DFT results

CH3F adsorbed on the Ir(100) surface; rev-vdW-DF2; intramolecular C–H bond length of the adsorbed species 1.10 Å; intramolecular C–F bond length of the adsorbed species 1.42 Å